Calculated properties

Compound, Space group, System, Theory, Remark, Result
KErO2, "R-3m, rhombohedral", electron carriers, HSE, -, Seebeck coefficient at 900 K (doping 1e+18 per cm³) -696 μV/K; Seebeck coefficient at 900 K (doping 1e+19 per cm³) -498 μV/K; Seebeck coefficient at 900 K (doping 1e+20 per cm³) -303 μV/K; Seebeck coefficient at 900 K (doping 1e+21 per cm³) -128 μV/K
RbAlF4, "P4/mbm, tetragonal", electron carriers, HSE06 + SOC, -, Seebeck coefficient at 900 K (doping 1e+18 per cm³) -546 μV/K; Seebeck coefficient at 900 K (doping 1e+19 per cm³) -349 μV/K; Seebeck coefficient at 900 K (doping 1e+20 per cm³) -164 μV/K
TiNb2O7, "Cm, monoclinic", hole-type charge carriers, r²SCAN + SOC, "The holes are so heavy that they may hop rather than move in bands, which the calculation assumes", Seebeck coefficient at 900 K (doping 1e+18 per cm³) 769 μV/K; Seebeck coefficient at 900 K (doping 1e+19 per cm³) 570 μV/K; Seebeck coefficient at 900 K (doping 1e+20 per cm³) 372 μV/K; Seebeck coefficient at 900 K (doping 1e+21 per cm³) 170 μV/K
Li8PtO6, "R-3, rhombohedral", electron carriers, r²SCAN + SOC, -, Seebeck coefficient at 900 K (doping 1e+18 per cm³) -830 μV/K; Seebeck coefficient at 900 K (doping 1e+19 per cm³) -631 μV/K; Seebeck coefficient at 900 K (doping 1e+20 per cm³) -433 μV/K; Seebeck coefficient at 900 K (doping 1e+21 per cm³) -233 μV/K
Ca2Pd(PO4)2, "C2/m, monoclinic", electron carriers, HSE06 + SOC, -, Seebeck coefficient at 900 K (doping 1e+18 per cm³) -782 μV/K; Seebeck coefficient at 900 K (doping 1e+19 per cm³) -584 μV/K; Seebeck coefficient at 900 K (doping 1e+20 per cm³) -385 μV/K; Seebeck coefficient at 900 K (doping 1e+21 per cm³) -180 μV/K
SrZn2N2, P-3m1, electrons, r²SCAN + SOC, -, Seebeck coefficient at 900 K (doping 1e+18 per cm³) -387 μV/K; Seebeck coefficient at 900 K (doping 1e+19 per cm³) -205 μV/K; Seebeck coefficient at 900 K (doping 1e+20 per cm³) -77 μV/K
Bi(SeO3)Cl, P212121, electrons, HSE06 + SOC, -, Seebeck coefficient at 900 K (doping 1e+18 per cm³) -763 μV/K; Seebeck coefficient at 900 K (doping 1e+19 per cm³) -564 μV/K; Seebeck coefficient at 900 K (doping 1e+20 per cm³) -366 μV/K; Seebeck coefficient at 900 K (doping 1e+21 per cm³) -172 μV/K
DyAgTe2, P-421m, holes, r²SCAN + SOC, "The undoped crystal's own electrons and holes change the coefficient by 10 μV/K or more up to 10¹⁸ per cm³ at 900 K, and the second set's often at heavier doping and lower temperature too. Those values hang on the gap, and on giving electrons and holes the same relaxation time. r2SCAN usually makes a gap too narrow. In the DFT code and without spin-orbit coupling, HSE06 gives these bands a gap of 1.42 eV", Seebeck coefficient at 900 K (doping 1e+18 per cm³) 594 μV/K; Seebeck coefficient at 900 K (doping 1e+19 per cm³) 425 μV/K; Seebeck coefficient at 900 K (doping 1e+20 per cm³) 242 μV/K; Seebeck coefficient at 900 K (doping 1e+21 per cm³) 112 μV/K
half-Heusler TiIrAs, -, hole-type charge carriers, HSE06 + SOC, -, Seebeck coefficient at 900 K (doping 1e+18 per cm³) 713 μV/K; Seebeck coefficient at 900 K (doping 1e+19 per cm³) 516 μV/K; Seebeck coefficient at 900 K (doping 1e+20 per cm³) 323 μV/K; Seebeck coefficient at 900 K (doping 1e+21 per cm³) 167 μV/K
Ca2NF, "Fd-3m, cubic", hole-type charge carriers, r²SCAN + SOC, "The holes are so heavy that they may hop rather than move in bands, which the calculation assumes", Seebeck coefficient at 900 K (doping 1e+18 per cm³) 932 μV/K; Seebeck coefficient at 900 K (doping 1e+19 per cm³) 734 μV/K; Seebeck coefficient at 900 K (doping 1e+20 per cm³) 535 μV/K; Seebeck coefficient at 900 K (doping 1e+21 per cm³) 336 μV/K
AgC3N2H6S, "P-1, triclinic", hole-type charge carriers, HSE06 + SOC, -, Seebeck coefficient at 900 K (doping 1e+18 per cm³) 808 μV/K; Seebeck coefficient at 900 K (doping 1e+19 per cm³) 610 μV/K; Seebeck coefficient at 900 K (doping 1e+20 per cm³) 411 μV/K; Seebeck coefficient at 900 K (doping 1e+21 per cm³) 212 μV/K
PtGeS, "Pca2_1, orthorhombic", electron carriers, r²SCAN + SOC, "The undoped crystal's own electrons and holes change the coefficient by 10 μV/K or more up to 10¹⁸ per cm³ at 900 K, and the second set's often at heavier doping and lower temperature too. Those values hang on the gap, and on giving electrons and holes the same relaxation time. r2SCAN usually makes a gap too narrow. HSE06 gives these bands a gap of 1.39 eV", Seebeck coefficient at 900 K (doping 1e+18 per cm³) -585 μV/K; Seebeck coefficient at 900 K (doping 1e+19 per cm³) -426 μV/K; Seebeck coefficient at 900 K (doping 1e+20 per cm³) -244 μV/K; Seebeck coefficient at 900 K (doping 1e+21 per cm³) -117 μV/K